Ti5SiSb2 in I4/mcm by r2SCAN meta-GGA → net spin moment 0.0 μ_B/atom
Ba2GaGeP in P21/m by strained cells' levels (r2SCAN, without spin-orbit coupling) → electron DP constant 1.6 eV
CdGaSbTe in R3m, (10-14) slab by r2SCAN meta-GGA → γ_surf 0.5 J m-2
Mg6Ge2Si in Immm by r2SCAN meta-GGA → B0 57 GPa
KNa8Tl4 in I4/mmm by r2SCAN meta-GGA → enthalpy of formation -0.1 eV per atom
Sc2InN in P63/mmc by G0W0 from r2SCAN → τe at 2 eV (G₀W₀) 4.4 fs, G₀W₀ IMFP for 2 eV electrons 1.7 nm, G₀W₀ IMFP for 5 eV electrons 0.3 nm, inelastic lifetime τ of 2 eV holes in the G0W0 approximation 3.8 fs, inelastic scattering length of holes at 2 eV in the G0W0 approximation 2.3 nm
NaCaBiF6 in P3, wavelength: 355, thickness: 2000, diameter: 80, bias: 5, gap: HSE06, bands: semilocal, hole mobility: 0.5 by AMSET (on r2SCAN's bands) (remark: with an input set by hand) → electron drift mobility in the photodiode 4.2 cm² V⁻¹ s⁻¹
ilmenite-type MgMnO3 by r2SCAN+U → mass density 4.37 g/cm3, E_hull (compound itself excluded from the hull) -5 meV/atom
Sr4Bi2O in I4mm by AMSET without the carriers' screening of phonons (r2SCAN's bands fitted to HSE06's, with spin-orbit coupling) → p-type carrier mobility at 600 K computed with AMSET 22 cm² V⁻¹ s⁻¹, maximum p-type power factor at 600 K from AMSET 5.4 μW/(cm K²), AMSET thermopower at 600 K for 10¹⁹ cm⁻³ hole doping 293 μV/K, peak p-type ZT at 600 K with an assumed lattice thermal conductivity 0.25, AMSET hole mobility along the second-best axis at 600 K 30 cm² V⁻¹ s⁻¹, polar optical phonon scattering rate of holes in the pure crystal at 600 K 227.4 per ps
YPt2Ge in Pnma by r2SCAN meta-GGA → mean atomic volume 18 Å³ per atom
Na2ZrTe3 in C2/m by r2SCAN meta-GGA → enthalpy of formation -1.1 eV per atom
Gd3Pt in Pnma, (010) slab by r2SCAN meta-GGA → γ_surf 0.9 J m-2
Mg2CdSeS2 in Cmc21 by the Bethe-Salpeter equation (on r2SCAN's bands) → Eb^BSE (lowest singlet exciton) 0.174 eV, singlet–triplet exchange splitting of the lowest exciton 15.4 meV, E(first non-dark singlet) − E(S1) 0.000 meV, energy separation from S1 to the first bright excitonic state 0.000 meV
Ni2FeSbO6 in R3, (10-17) slab by r2SCAN+U → γ_surf 1.3 J m-2
AgZn2InTe4 in I-4 by r2SCAN meta-GGA → B0 46 GPa
Na2HgSiTe4 in I-42m by r2SCAN meta-GGA → B0 23 GPa
Ba4Tm6O13 in Iba2 by r2SCAN meta-GGA → mass density 7.66 g/cm3, E_hull (compound itself excluded from the hull) 73 meV/atom
MgGaAl in Pnma, (210) surface by r2SCAN meta-GGA → γ_surf 0.7 J m-2
RbEr2Cu3S5 in Cmcm by r2SCAN meta-GGA → shear modulus 37 GPa, Young's modulus (Y) 93 GPa
NiVTe2 in Pmna by r2SCAN+rVV10 → net spin moment 0.0 μ_B/atom
Mn2GaB2 in Cmmm by r2SCAN meta-GGA → enthalpy of formation -0.3 eV per atom
thiospinel CuPt2S4 by r2SCAN meta-GGA → mass density 7.82 g/cm3, E_hull (compound itself excluded from the hull) 43 meV/atom, atomization energy per atom 4.26 eV per atom, D(EF) 0.52 per eV per atom
Ti2V3C5 in C2/m by PBEsol with the coupling to phonons → Sommerfeld constant γ 16.24 mJ/(mol K²)
Zr3SiC2 in P63/mmc by anisotropic Eliashberg theory in r2SCAN → anisotropic Eliashberg Tc with the r2SCAN functional (incl. SOC correction, if any) 2.6 K